First-principles data

formula & space group & case & functional & density of states within about 0.2 eV of the Fermi level [states/eV per atom] \\
\hline
dhcp K(10-10) surface & P63/mmc, No. 194 & t_film = 8.2 Å & PBEsol & 0.916 \\